formula & theory & remark & harmonic free energy of adsorption at 10 Pa (200 °C) [eV] & harmonic free energy of adsorption at 10 Pa (300 °C) [eV] & harmonic free energy of adsorption at 10 Pa (400 °C) [eV] \\
\hline
MoO$_{2}$Br$_{2}$ adsorbate on Mo(110) & r²SCAN+rVV10//rev-vdW-DF2 & the same calculation in rev-vdW-DF2 missed its lab check on binding energies & -4.62 & -4.33 & -4.04 \\